Simulation summary

When TiHfN2O (I4mm) is calculated with BLYP+U, the atomic volume is 16.5 Å³/atom.
When HfZnN2 (I-42d) ((001)-plane biaxial strain: +2.4%) is calculated with PBEsol, the atomic volume is 13.5 Å³/atom.
When tetragonal NbKO3 (-1.5% strain applied along the [001] axis) is calculated with HSE06, the calculated bandgap energy is 2.93 eV.
When In3GaAs3Sb (Pm) (-1.5% uniaxial strain along [001]) is calculated with r2SCAN, the calculated bandgap energy is 0.00 eV.
When Cd3ZnBa2O6 (C2) is calculated with MACE-MPA-0 (machine-learned potential), the maximum zone-centre vibrational frequency of the computational cell is 488.1 cm^-1.
We ran PET-OMAD-S (machine-learned potential) on LaPtGa3 (I4mm) and found that its bulk modulus B0 is 91 GPa.
We ran rSCAN on W3N2 (R-3c) and found that its atomic volume is 11.5 Å³/atom.
When NbV3 (P4/mmm) is calculated with HISS+SOC, the calculated bandgap energy is 0.00 eV.
When Cd6S2TeSe3 (Cm) is calculated with PET-MAD-S 1.6 (machine-learned potential), the GH is 15.04 GPa, the Hill-averaged Young's modulus is 40.93 GPa, the maximum zone-centre vibrational frequency of the computational cell is 266.2 cm^-1, the energy of mixing ΔE_mix (reference states: Cd3STe2 and Cd3SSe2, both in space group P3m1) is 5.243 meV/atom, the Poisson's ratio (Voigt–Reuss–Hill average) is 0.361 and the longitudinal wave velocity of the polycrystalline aggregate is 3.597 km s⁻¹.
When Zn3Cd2S2Se3 (R3m) ((11-20)-plane biaxial strain: -2%) is calculated with PBEsol, the E_strained − E_unstrained is 6.253 meV/atom and the mean biaxial stress (tension positive) is -2.146 GPa.
When Pd2V3 (I4/mmm) is calculated with BEEF-vdW, the density of states within about 0.2 eV of the Fermi energy is 0.916 states/eV per atom.
We ran LDA on Cu4Si (I4/m) (+2.25% strain applied along the [001] axis) and found that its density of states within about 0.2 eV of the Fermi energy is 0.253 states/eV per atom, its E_strained − E_unstrained is 2.088 meV/atom and its uniaxial stress σ (positive in tension) is 2.969 GPa.
We ran PBEsol on VScO3 (R3c) and found that its net spin moment is 0.40 μB/atom.
When PtAlSn (F-43m) is calculated with optPBE-vdW, the atomic volume is 20.5 Å³/atom.
When Ag2Mg (C2/c) is calculated with PBEsol, the electron-phonon coupling constant λ is 0.195 and the electron mean free path λ (300 K) is 28.23 nm.
When Zr2TeSe (Imma) is calculated with r2SCAN+D3(BJ), the formation enthalpy is -1.21 eV atom⁻¹.